Calculated properties

[r²SCAN+rVV10] GdBi2O4(IO3) (Cm): net magnetic moment = 0.00 μB/atom